DFT results

When LiAl(AsO$_4$)F (P$\bar{1}$, no. 2) is calculated with r2SCAN meta-GGA, the net magnetization is 0.0 μB per atom.
We ran r2SCAN+D4 on GeH2Br2 (P21) and found that its net magnetization is 0.0 μB per atom.
When Cu3NiS4 (I-42m) is calculated with r2SCAN meta-GGA (remark: the magnetic order is undecided), the net magnetization is 0.2 μB per atom.
We ran r2SCAN meta-GGA on Ca$_2$PtGe$_3$ (P6/mmm, no. 191) and found that its net magnetization is 0.0 μB per atom.
We ran r2SCAN+U+rVV10 on Cs2MoICl5 (C2/m) and found that its net magnetization is 0.0 μB per atom.
When CuTa$_2$S$_4$ (P3m1, no. 156) is calculated with r2SCAN+rVV10, the net magnetization is 0.0 μB per atom.
We ran DFT (PBE) on Ti$_2$Fe$_3$Zn$_2$ (P6/mmm, no. 191) and found that its net magnetization is 0.4 μB per atom.
We ran DFT (PBE) on MnFe$_2$P$_6$ (Pnnm, no. 58) and found that its net magnetization is 0.1 μB per atom.
We ran r2SCAN meta-GGA on YPd$_2$Pt (P4$_2$/mmc, no. 131) and found that its net magnetization is 0.0 μB per atom.
We ran HSEsol on BaCu$_2$TiSe$_4$ (Ama2, no. 40) and found that its net magnetization is 0.0 μB per atom.
We ran r2SCAN meta-GGA on AgFe$_2$O$_4$ (P$\bar{1}$, no. 2) and found that its net magnetization is 0.0 μB per atom.
We ran r2SCAN meta-GGA on Th2UO6 (Immm) and found that its net magnetization is 0.0 μB per atom.
When Cs$_5$Au$_2$Bi (Cm, no. 8) is calculated with DFT (PBE), the net magnetization is 0.0 μB per atom.
We ran HSE06+D3 on ordered Hg$_{0.8}$Cd$_{0.2}$O (P1, no. 1) and found that its net magnetization is 0.0 μB per atom.
We ran r2SCAN+D4 on La2O2Se (C2/m) and found that its net magnetization is 0.0 μB per atom.
When FeNiB (P4/mbm, no. 127) is calculated with r2SCAN meta-GGA, the net magnetization is 0.9 μB per atom.